Simulation summary

Within r2SCAN+rVV10//rev-vdW-DF2, gaseous Al2(C11H23NO3)2(Me)2 in the saturated vapor over solid Al2(C11H23NO3)2(Me)2 (C11H23NO3 has SMILES COCCN(CC(C)(C)[O-])CC(C)(C)[O-]) (molecular crystal, space group P-1, 1 formula unit per primitive cell) (remark: the same calculation in rev-vdW-DF2 missed its lab check on differences between like compounds; melting and decomposition are ignored) is found to have a mole fraction (at the temperature where the vapor pressure is 1 Torr) of 0.99. gaseous Ag4(C10H17N2)4 in the saturated vapor over solid Ag4(C10H17N2)4 (C10H17N2 has SMILES CC1(C)CC2CC(C)(C)[N-]C2=N1) (molecular crystal, space group Fddd, 2 formula units per primitive cell, an ordered model of a disordered crystal) was studied in rev-vdW-DF2 (remark: this method missed its lab check on differences between like compounds; melting and decomposition are ignored; this method overstates metal-organics' vapor pressures, on average over tenfold; this functional's sublimation energies depend on the pseudopotentials), where its mole fraction (at the temperature where the vapor pressure is 1 Torr) equals 1. gaseous Li2(hmds)2(C4H10O)2 in the saturated vapor over solid Li2(hmds)2(C4H10O)2 (C4H10O has SMILES CCOCC) (crystalline molecular solid, P-4n2 symmetry, primitive-cell Z = 2) was studied in PBE0-D4//rev-vdW-DF2 (remark: the same calculation in rev-vdW-DF2 missed its lab check on differences between like compounds; melting and decomposition are ignored; this method overstates metal-organics' vapor pressures, on average over tenfold; a very soft mode may overstate the entropy and pressure), where its mole fraction (at the temperature where the vapor pressure is 1 Torr) equals 0.96. Within PBE0-D4//rev-vdW-DF2, gaseous Al2(hmds)2(Me)2(NH2)2 in the saturated vapor over solid Al2(hmds)2(Me)2(NH2)2 (hypothetical molecular crystal isostructural with its gallium counterpart, space group P21/c, 2 formula units per primitive cell) (remark: the same calculation in rev-vdW-DF2 missed its lab check on differences between like compounds; melting and decomposition are ignored; this method overstates metal-organics' vapor pressures, on average over tenfold; a very soft mode may overstate the entropy and pressure) is found to have a mole fraction (at the temperature where the vapor pressure is 1 Torr) of 1. Within rev-vdW-DF2, gaseous In2(C2H6NO)2(Et)4 in the saturated vapor over solid In2(C2H6NO)2(Et)4 (C2H6NO has SMILES NCC[O-]) (hypothetical molecular crystal isostructural with its aluminum counterpart, space group P21/c, 2 formula units per primitive cell) (remark: this method missed its lab check on differences between like compounds; melting and decomposition are ignored; this method overstates metal-organics' vapor pressures, on average over tenfold; this functional's sublimation energies depend on the pseudopotentials) is found to have a mole fraction (at the temperature where the vapor pressure is 1 Torr) of 0.99. gaseous BaC18H38N8 in the saturated vapor over solid Ba2(C9H19N4)4 (C9H19N4 has SMILES CC(=CC(C)=NN(C)C)[N-]N(C)C) (molecular crystal, space group P-1, Z = 1 in the primitive cell) was studied in rev-vdW-DF2 (remark: this method missed its lab check on differences between like compounds; melting and decomposition are ignored; this method overstates metal-organics' vapor pressures, on average over tenfold; a very soft mode may overstate the entropy and pressure; this functional's sublimation energies depend on the pseudopotentials), where its mole fraction (at the temperature where the vapor pressure is 1 Torr) equals 1. gaseous Hf2(thd)2(OiPr)6 in the saturated vapor over solid Hf2(thd)2(OiPr)6 (molecular crystal, space group P-1, 1 formula unit per primitive cell, disorder removed by choosing one ordered configuration) was studied in rev-vdW-DF2 (remark: this method missed its lab check on differences between like compounds; melting and decomposition are ignored; this method overstates metal-organics' vapor pressures, on average over tenfold; a very soft mode may overstate the entropy and pressure; this functional's sublimation energies depend on the pseudopotentials), where its mole fraction (at the temperature where the vapor pressure is 1 Torr) equals 0.39. gaseous ZnC10H15 in the saturated vapor over solid Zn2(C5Me5)2 (crystalline molecular solid, P-1 symmetry, primitive-cell Z = 2) was studied in rev-vdW-DF2 (remark: this method missed its lab check on differences between like compounds; melting and decomposition are ignored; this method overstates metal-organics' vapor pressures, on average over tenfold; a very soft mode may overstate the entropy and pressure; this functional's sublimation energies depend on the pseudopotentials), where its mole fraction (at the temperature where the vapor pressure is 1 Torr) equals 8.9e-12.